α-KrF2 (I4/mmm), under 8 GPa by HSE06+D3 (remark: without LO-TO splitting) => maximum zone-center phonon frequency (no LO-TO splitting) 553 1/cm
HfAg2 (P6/mmm) by PET-OMat-S (machine-learned potential) (remark: without LO-TO splitting) => maximum zone-center phonon frequency (no LO-TO splitting) 173 1/cm
TiSn3SSe7 (P3m1) by vdW-DF2 => formation energy -0.46 eV atom⁻¹
CaCO3 (C2/m) by HSE06+BSE => lowest direct exciton binding energy 2.161 eV, n_BSE(589 nm) 1.747; vs lab value: CaCO3 (calcite): refractive index 1.658 (at 589 nm, one index of a birefringent crystal)
La4SnSe3 (I4/mmm), uniaxial [100] strain of +0.8% by DFT-r2SCAN => cell length c 12.48 Å, ρ 6.170 g/cm³, average nearest-neighbor distance ⟨d_NN⟩ 3.104 Å, shortest Se–X distance (X in the first shell) 3.075 Å, longest Se bond length in the first coordination shell 3.149 Å, mean ε_trans -0.083 %
Fe2Al3 (P-3m1) by OFR2 => magnetic moment per atom 0.00 μB per atom
Ag2HgGeSe3Te (Cm) by DFT (LDA) (remark: without LO-TO splitting) => maximum zone-center phonon frequency (no LO-TO splitting) 259 1/cm
CoCu2In2 (P3m1), under 4 GPa by HSE12s (remark: doubtful: the cell isn't fully relaxed) => magnetic moment per atom 0.39 μB per atom
TiTaC (P2_1/m) by optB88-vdW => density of states within about 0.2 eV of the Fermi energy 0.801 states/eV per atom
CdPb3Se4 (Pm-3m) by DFT-HSE06 => density of states within about 0.4 eV of the Fermi energy 0.081 states/eV per atom, Voigt–Reuss–Hill shear modulus 28.37 GPa, isotropic Young's modulus in the Voigt–Reuss–Hill (VRH) scheme 72.17 GPa, highest phonon frequency at q = 0 for the cell used in the calculation 94.14 1/cm, Poisson's ratio (Hill) 0.272, polycrystalline longitudinal sound velocity 3.403 km s⁻¹
K2PbSnBi2 (P3m1) by PET-MAD-S 1.6 (machine-learned potential) => cell volume per atom 39.2 Å3/atom
WRh3 (P6_3/mmc) by SOGGA (remark: without LO-TO splitting) => maximum zone-center phonon frequency (no LO-TO splitting) 259 1/cm
B2NP (Pmn2_1) by GFN1-xTB (tight binding) => transverse sound velocity v_t of the polycrystalline aggregate 7.737 km s⁻¹, Debye temperature derived from elastic moduli 1228 K
ZrTaSnS6 (P3m1) by HSE06+D3(BJ) => computed E_g 0.00 eV
MoPdNi2Ge2 (P4mm), uniaxial strain ∥ [001]: -1.5%, transverse dimensions constant by DFT-PBEsol => min. optical phonon freq. at Γ (imag. as negative) 102.7 1/cm
K4Br2IClF4 (Amm2) by SevenNet-l3i5 (machine-learned potential) => Voigt–Reuss–Hill shear modulus 5.93 GPa, isotropic Young's modulus in the Voigt–Reuss–Hill (VRH) scheme 15.74 GPa, Poisson's ratio (Hill) 0.327, polycrystalline longitudinal sound velocity 2.798 km s⁻¹, transverse sound velocity v_t of the polycrystalline aggregate 1.419 km s⁻¹, Debye temperature derived from elastic moduli 159.7 K
PNO2Br6 (C2/m) by mTASK => computed E_g 0.81 eV
ZrFe4Au (F-43m), -1% biaxial strain in the (001) plane by HISS => computed E_g 0.00 eV
B2 TiRu (Pm-3m), +4.5% shear strain between [001] and [110] by DFT-PBEsol (remark: without LO-TO splitting) => maximum zone-center phonon frequency (no LO-TO splitting) 243 1/cm
Pb4S2SeTe (Cm) by MGGAC => electron effective mass m* 0.47 m₀
FrAu2CuSe2 (C2/m), uniaxial [010] strain of -1% by DFT-HSE06 => computed E_g 2.15 eV
GaAl3N4 (C2/m) by RPA@r2SCAN => formation energy -1.12 eV atom⁻¹
BaSr2BPO3 (P63mc) by DFT-PBEsol => electron effective mass m* 1.11 m₀
BN (F-43m), uniaxial [001] strain of +2.4% by PET-MAD-S 1.6 (machine-learned potential) => average κ_L at room temperature 789.3 W m⁻¹ K⁻¹, lattice contribution to the thermal conductivity normal to the c axis at room temperature 779.8 W m⁻¹ K⁻¹, lattice thermal conductivity κ_L along c at room temperature 808.3 W m⁻¹ K⁻¹, Tr(κ_L)/3 at room temperature with zero isotopic mass variance 1580 W m⁻¹ K⁻¹; vs lab value: unstrained BN (cubic, F-43m): thermal conductivity 760 W/(m K) (300 K); unstrained BN (zinc blende, F-43m): thermal conductivity 7.4 W/(cm K), or 740 W/(m K) (300 K, highest experimentally achieved); unstrained BN (zincblende, F-43m): thermal conductivity 7.6 W/(cm K), or 760 W/(m K) (298 K)